thermal ALD of Ni2Al3 on Al-terminated Ni2Al3(10-11) from NiCl2, then Al(CH3CH(CH2)CH3)3, doses: 10 Pa for 2 s then 100 Pa for 10 s, with 5 s purges by a mean-field microkinetic model on rev-vdW-DF2 (worse than guessing on published processes) (remark: this model missed its lab check; growth may be false or begin too cold, as the functionals may put it too far downhill; growth from the precursor alone may be false; no growth of Ni2Al3; the co-reactant alone keeps depositing its own metal; growth may be false, as a reactant would probably just condense) → net Al growth per cycle at 100 °C 0.00 atoms/nm², net Ni growth per cycle at 100 °C 0.00 atoms/nm²
4H-SiC (space group P63mc), Be substitutional on Si next to a vanadium substitutional on Si, 4H polytype, charge 0, spin 1/2, on the hexagonal site of Si and the quasi-cubic site of Si, about C1 symmetry, nucleus: Be with 3 C at 1.81 to 1.89 Å, part of the defect, 2.26 Å from the atom with the most spin by DFT-HSE06 → isotropic ⁹Be HFCC a_iso 4.12 MHz, dipolar hyperfine coupling constant T of ⁹Be (A∥ = a_iso + 2T) -1.59 MHz, e²qQ/h (⁹Be) 1.50 MHz, η_Q 0.56, site spin magnetisation (Voronoi-cell integration) 0.061 electrons, N_s↑ − N_s↓ in the atom's PAW sphere -0.002 electrons
rhombohedral BaTiO3, Mn substitutional on Ba (Mn_Ba) by r²SCAN with HSE06 band edges (remark: a further charge may be stable; a lower state may be missing; this method missed its lab check) → lowest stable net charge 0.00 e
Al1 Ga1 Sb2 (space group P-4m2), Ba substitutional on Al (Ba_Al), an ordered alloy by DD-RSH-CAM (remark: a further charge may be stable; this method missed its lab check) → highest stable charge state 1 e, lowest stable net charge -1 e
(0001)-oriented AlN with three-quarters of a monolayer of fluorine atoms, referenced to the topmost aluminum layer, C atom (bonded to 2 H, C and Zn, and to Al of the surface; C-C 1.57 Å, C-Zn 1.96 Å, C-surface Al 2.20 Å) of intact adsorbed ZnEt2, coverage 1.00 per nm² by HSE06 ΔSCF on r²SCAN+rVV10 geometries (remark: its lab check passed, but had no case like this; the slab has an unscreened polarization field; the slab's own field lowers the top's lines by roughly 0.55 eV against the substrate's; at best metastable, as a reacted form is lower; a bond of the surface opens) → C 1s core ionization energy (relative to the vacuum level of the surface with no adsorbate, calibrated using one experimental peak) 290.33 eV
hydroxylated m-HfO2(-111) surface with terminal OH, bridging OH and H2O coverages of 2.3, 2.3 and 2.3 nm⁻², surface O atom (bonded to 2 H and Hf; donating an H bond to O; 0.2 Å below the adsorbate-free surface's top heavy atom) beside intact adsorbed RuO4, coverage 0.76 per nm² by r²SCAN ΔSCF on r²SCAN+rVV10 geometries (remark: its lab check passed, but had no case like this; a bond of the surface opens) → O 1s core ionization energy (relative to the vacuum level of the surface with no adsorbate, calibrated using one experimental peak) 538.33 eV, O 1s binding energy shift relative to the substrate peak 3.59 eV, O 1s BE shift from the substrate line (initial-state part only) 1.87 eV, O 1s final-state shift vs. the substrate line 1.72 eV
a-In-Zn-O (cation ratio In:Zn = 2:1), In atom (bonded to 5 O at 2.08 to 2.19 Å), defect-free, quenched sample 8 by r²SCAN with semicore states (remark: such values missed their lab check, which had only other elements; a learned potential made the glass) → nuclear quadrupole interaction constant C_Q(¹¹⁵In) -178 MHz
W(110) with a (2×1) half-layer of O in threefold hollows, band of the Hf-Cl stretch of Cl bonded to Hf (one mode per cell) at the reacting site after the step HfCl4 → HfCl3* + Cl*, 1.1 nm² cell by DFT-PBEsol (remark: the product may have lower forms) → d_avg of the bonds involved in the stretching mode 2.328 Å